r2SCAN meta-GGA gives neutral Ir on the B site in orthorhombic IrCuB (No. 43) (24-site supercell) a density of electronic states g(E) within roughly 0.4 eV on either side of the Fermi level of 0.395 states/eV per atom.
HSE06 hybrid DFT gives an I dopant on a Te site in orthorhombic Sc<sub>7</sub>Te (No. 63) (substituted fraction x = 1/4) a density of electronic states g(E) within roughly 0.4 eV on either side of the Fermi level of 0.833 states/eV per atom.
r2SCAN+SOC predicts that a neutral Al-on-Pt antisite (next to 8 Al and 2 Ir) in IrPt2CuAl8 (C222) (36-atom cell) has a density of electronic states g(E) within roughly 0.4 eV on either side of the Fermi level of 0.379 states/eV per atom.
mBEEF predicts that tetragonal SrPd<sub>4</sub>In<sub>6</sub> (No. 121) has a density of electronic states g(E) within roughly 0.4 eV on either side of the Fermi level of 0.425 states/eV per atom.
r2SCAN meta-GGA predicts that a neutral Ni monovacancy (site 2 of 5) in orthorhombic Ni<sub>5</sub>Cu<sub>7</sub> (No. 25) (48-site supercell) has a density of electronic states g(E) within roughly 0.4 eV on either side of the Fermi level of 0.733 states/eV per atom, a spin polarization near the Fermi level of -47.90 %, a net spin magnetisation per cell of 9.046 μ_B and a largest atomic spin magnetic moment of 0.654 μ_B.
SG4 predicts that orthorhombic ordered ScAs<sub>0.25</sub>Sb<sub>0.75</sub> (No. 65) has a density of electronic states g(E) within roughly 0.4 eV on either side of the Fermi level of 0.220 states/eV per atom.
r2SCAN meta-GGA gives a neutral Mg vacancy in MgRuSi4 (Fmmm) (24-atom cell) a density of electronic states g(E) within roughly 0.4 eV on either side of the Fermi level of 0.216 states/eV per atom.
r2SCAN meta-GGA gives a P dopant on a N site (next to 6 Nb) in hexagonal TiNb<sub>2</sub>N<sub>3</sub> (No. 187) (substituted fraction x = 1/12) a density of electronic states g(E) within roughly 0.4 eV on either side of the Fermi level of 0.415 states/eV per atom.
DFT (PBEsol) gives a neutral Sc monovacancy in monoclinic ScHfZr<sub>2</sub>N<sub>4</sub> (No. 10) (32-site supercell) a density of electronic states g(E) within roughly 0.4 eV on either side of the Fermi level of 0.252 states/eV per atom.
vdW-DF gives neutral Zn on the Si site (next to 1 Si and 2 Zn) in monoclinic Y<sub>3</sub>Zn<sub>2</sub>Si<sub>4</sub> (No. 12) (27-site supercell) a density of electronic states g(E) within roughly 0.4 eV on either side of the Fermi level of 0.362 states/eV per atom.
DFT (PBEsol) gives In substituting for Ta in rock-salt TaC (Fm-3m) (1 in 27) a density of electronic states g(E) within roughly 0.4 eV on either side of the Fermi level of 0.286 states/eV per atom.
r2SCAN+D3(BJ)+SOC gives a neutral In monovacancy in tetragonal Ag<sub>9</sub>ZnIn<sub>2</sub> (No. 123) (24-site supercell) a density of electronic states g(E) within roughly 0.4 eV on either side of the Fermi level of 0.278 states/eV per atom.